First-principles data

| crystal | space group | system | method | remark | result |
|---|---|---|---|---|---|
| As<sub>4</sub>CaCo<sub>4</sub>La | P4/mmm | - | r²SCAN | doubtful; without LO-TO splitting | highest zone-center phonon 278 cm-1 |
| S<sub>5</sub>TaTe<sub>3</sub>W<sub>3</sub> | Pm | neutral Ta-on-Te antisite (TaTe) (site 2 of 3), 24-atom cell | LDA | - | density of states within about 0.4 eV of the Fermi level 0.177 states/eV per atom |
| sodalite-type Al<sub>6</sub>Ca<sub>4</sub>O<sub>13</sub> | - | substitutional C impurity at the Al site (CAl), 1 in 12 | r²SCAN+D3(BJ) | - | theoretical widest gap near the Fermi level 4.475 eV; theoretical gap between filled and empty levels 0.000 eV |
| YPtAu2 | I4/mmm | - | PBEsol | - | lowest optical phonon at the zone centre (negative if imaginary) 78.28 cm⁻¹ |
| (11-20) AgCuInPd<sub>2</sub> surface | R3m | 8.7 Å film | r²SCAN | doubtful: the cells may differ in a second way, such as a distortion that only some of them made, so their differences needn't come from the stated change | density of states within about 0.2 eV of the Fermi level 0.405 states/eV per atom |
| ordered Hg<sub>0.6</sub>Zn<sub>0.4</sub>Te | R3m | - | SevenNet-0+D3(BJ) (machine-learned potential) | - | bulk modulus 44 GPa |
| RbInPo | Cmcm | (001) surface, 11.0 Å film | TM | - | ionization potential 3.39 eV |
| Rh3Pd | P4/mmm | (110) surface, 5.7 Å film | HSE06 | - | theoretical band gap 0.00 eV |